Within r2SCAN, Ni3PdFeTi3 (No. 99) is found to have a net moment of 0.76 μB/atom. Within TM, D019 WCo3 (P63/mmc) (spins ferromagnetic) is found to have a net moment of 0.24 μB/atom. Within PBEsol, Ni2Co5Si2Ge2 (No. 156) (+1% axial strain in the [11-20] direction) is found to have a net moment of 0.04 μB/atom. Within LDA, Pu5Si3 (No. 140) is found to have a net moment of 3.28 μB/atom. Within HLE17, Pt3PdCo4 (P4mm) is found to have a net moment of 1.09 μB/atom. RhKCsF6 (No. 156) (applied [0001]–[1-100] shear of +4.5%) was studied in OFR2, where its net moment equals 0.11 μB/atom. MnRh2Pt6 (C2/m) (on the lattice of MnRh2Ni6) was studied in r2SCAN, where its net moment equals 0.41 μB/atom. AgEuTeF (No. 129) (uniaxially strained by +3% along [110], zero transverse strain) was studied in HSE06, where its net moment equals 1.75 μB/atom.